Q: What does MACE-MPA-0+D3(BJ) (machine-learned potential) give for a (11-20) slab of RbCrF<sub>6</sub> (R-3, no. 148) (d<sub>slab</sub> = 11.3 Å) (remark: doubtful)?
A: The γ<sub>surf</sub> is 0.2 J/m^2.

Task: estimate the DFT (r2SCAN) result for a (10-10) slab of Zn<sub>6</sub>Se<sub>5</sub>Te (P31m, no. 157) (d<sub>slab</sub> = 6.0 Å).
Answer: γ<sub>surf</sub> 0.4 J/m^2

Q: What does DFT (PBEsol) give for a (100) slab of V<sub>3</sub>PtN (C2/m, no. 12) (d<sub>slab</sub> = 4.4 Å)?
A: The γ<sub>surf</sub> is 2.7 J/m^2.

Q: What does BEEF-vdW give for a (101) slab of Ag<sub>4</sub>Zn<sub>5</sub>Al (P4/mmm, no. 123) (d<sub>slab</sub> = 11.0 Å) (remark: doubtful: it includes the strain energy of another functional's geometry)?
A: The γ<sub>surf</sub> is 0.7 J/m^2.

Task: estimate the SevenNet-l3i5 (machine-learned potential) result for the (11-20) surface of Y3PS2 (P-3m1) (5.8 Å film).
Answer: γ<sub>surf</sub> 1.1 J/m^2

Q: What does PET-OMat-S (machine-learned potential) give for a (100) slab of FePd<sub>3</sub>Cu (Cmcm, no. 63) (d<sub>slab</sub> = 5.8 Å)?
A: The γ<sub>surf</sub> is 1.6 J/m^2.

Q: What does DFT (PBEsol) give for the (110) surface of Mg2NiAg (P4/mmm) (19.5 Å film)?
A: The γ<sub>surf</sub> is 1.2 J/m^2.

Task: estimate the DFT (LDA) result for a (001) slab of marcasite-type nickel diselenide (d<sub>slab</sub> = 5.4 Å) (remark: doubtful: it includes the strain energy of another functional's geometry).
Answer: γ<sub>surf</sub> 0.7 J/m^2

Q: What does DFT (r2SCAN) give for a (101) slab of ordered Mg<sub>0.5</sub>Zn<sub>0.5</sub>Hf<sub>2</sub> (P4/mmm, no. 123) (d<sub>slab</sub> = 12.2 Å)?
A: The γ<sub>surf</sub> is 1.9 J/m^2.

Task: estimate the hybrid DFT (HSE06) result for a (100) slab of Zn<sub>2</sub>AlNO<sub>2</sub> (Cmc2<sub>1</sub>, no. 36) (d<sub>slab</sub> = 9.5 Å).
Answer: γ<sub>surf</sub> 0.8 J/m^2

Task: estimate the PET-MAD-S 1.6 (machine-learned potential) result for the (100) surface of IrRh3 (I4/mmm) (7.6 Å film).
Answer: γ<sub>surf</sub> 2.7 J/m^2

Task: estimate the r2SCAN+rVV10 result for a (11-20) slab of Ba<sub>4</sub>Rh<sub>2</sub>AuZn (P-6m2, no. 187) (d<sub>slab</sub> = 4.5 Å).
Answer: γ<sub>surf</sub> 0.6 J/m^2

Task: estimate the vdW-DF2 result for a (10-10) slab of Y<sub>2</sub>Fe<sub>3</sub>Al (P6<sub>3</sub>/mmc, no. 194) (d<sub>slab</sub> = 4.5 Å) (remark: doubtful: it includes the strain energy of another functional's geometry).
Answer: γ<sub>surf</sub> 1.0 J/m^2

Task: estimate the optB88-vdW result for a (100) slab of Hf<sub>5</sub>TiN<sub>5</sub> (C2/m, no. 12) (d<sub>slab</sub> = 14.1 Å) (remark: doubtful: it includes the strain energy of another functional's geometry).
Answer: γ<sub>surf</sub> 3.1 J/m^2

Task: estimate the HSEsol result for a (001) slab of WCo<sub>8</sub> (I4/mmm, no. 139) (d<sub>slab</sub> = 5.2 Å) (remark: doubtful: it includes the strain energy of another functional's geometry).
Answer: γ<sub>surf</sub> 2.3 J/m^2

Q: What does HISS give for the (010) surface of Ba2BiNbO6 (C2/m) (9.0 Å film) (remark: doubtful: it includes the strain energy of another functional's geometry)?
A: The γ<sub>surf</sub> is 0.8 J/m^2.

Q: What does HSEsol give for a (11-20) slab of Mn<sub>4</sub>NiAuN<sub>2</sub> (P-6m2, no. 187) (d<sub>slab</sub> = 4.2 Å) (remark: doubtful: it includes the strain energy of another functional's geometry)?
A: The γ<sub>surf</sub> is 1.5 J/m^2.

Q: What does SevenNet-l3i5 (machine-learned potential) give for a (110) slab of Na<sub>2</sub>LiCoH<sub>6</sub> (Fm-3m, no. 225) (d<sub>slab</sub> = 7.4 Å)?
A: The γ<sub>surf</sub> is 0.5 J/m^2.

Q: What does DFT (PBEsol) give for a (110) slab of Sc<sub>2</sub>RuCo (P4/mmm, no. 123) (d<sub>slab</sub> = 8.8 Å)?
A: The γ<sub>surf</sub> is 2.1 J/m^2.

Q: What does hybrid DFT (HSE06) give for a (001) slab of Ti<sub>6</sub>C<sub>2</sub>O (P4<sub>2</sub>/mnm, no. 136) (d<sub>slab</sub> = 9.2 Å) (remark: doubtful: it includes the strain energy of another functional's geometry)?
A: The γ<sub>surf</sub> is 3.4 J/m^2.

Q: What does vdW-DF give for a (110) slab of MgLaCuZn (F-43m, no. 216) (d<sub>slab</sub> = 12.2 Å) (remark: doubtful: it includes the strain energy of another functional's geometry)?
A: The γ<sub>surf</sub> is 1.1 J/m^2.

Task: estimate the PET-OMat-S (machine-learned potential) result for a (100) slab of Co<sub>4</sub>Pd<sub>3</sub> (Immm, no. 71) (d<sub>slab</sub> = 6.5 Å).
Answer: γ<sub>surf</sub> 1.8 J/m^2

Task: estimate the PET-OMat-S (machine-learned potential) result for a (001) slab of LaPb (I4<sub>1</sub>/amd, no. 141) (d<sub>slab</sub> = 5.5 Å).
Answer: γ<sub>surf</sub> 0.5 J/m^2

Q: What does r2SCAN+SOC give for a (100) slab of RhPt<sub>8</sub>Al<sub>2</sub> (C2/m, no. 12) (d<sub>slab</sub> = 13.3 Å) (remark: doubtful: it includes the strain energy of another functional's geometry)?
A: The γ<sub>surf</sub> is 2.0 J/m^2.

Q: What does DFT (LDA) give for the (0001) surface of CaZrO3 (R-3) (10.1 Å film) (remark: doubtful: it includes the strain energy of another functional's geometry)?
A: The γ<sub>surf</sub> is 1.1 J/m^2.

Task: estimate the hybrid DFT (HSE06) result for a (101) slab of MoIr<sub>5</sub>Al<sub>4</sub> (P4/mmm, no. 123) (d<sub>slab</sub> = 8.6 Å) (remark: doubtful: it includes the strain energy of another functional's geometry).
Answer: γ<sub>surf</sub> 3.1 J/m^2

Task: estimate the hybrid DFT (HSE06) result for a (001) slab of TaAlB (Cmcm, no. 63) (d<sub>slab</sub> = 4.6 Å) (remark: doubtful: it includes the strain energy of another functional's geometry).
Answer: γ<sub>surf</sub> 2.7 J/m^2

Task: estimate the SevenNet-0 (machine-learned potential) result for the (110) surface of Y6AsN2S2 (C2/m) (10.6 Å film).
Answer: γ<sub>surf</sub> 0.6 J/m^2

Q: What does hybrid DFT (HSE06) give for the (100) surface of CdHgOSe (Pca21) (16.7 Å film) (remark: doubtful: it includes the strain energy of another functional's geometry)?
A: The γ<sub>surf</sub> is 0.3 J/m^2.

Task: estimate the WC result for a (100) slab of neptunium (P4/nmm, no. 129) (d<sub>slab</sub> = 11.4 Å) (remark: doubtful: it includes the strain energy of another functional's geometry).
Answer: γ<sub>surf</sub> 2.2 J/m^2

Task: estimate the PET-OMat-S (machine-learned potential) result for a (11-20) slab of PtNi<sub>2</sub>Si<sub>4</sub> (R-3m, no. 166) (d<sub>slab</sub> = 3.7 Å).
Answer: γ<sub>surf</sub> 1.3 J/m^2

Task: estimate the hybrid DFT (HSE06) result for a (100) slab of Ni<sub>4</sub>Zn<sub>3</sub>Ge (I4/mmm, no. 139) (d<sub>slab</sub> = 3.8 Å) (remark: doubtful: it includes the strain energy of another functional's geometry).
Answer: γ<sub>surf</sub> 1.4 J/m^2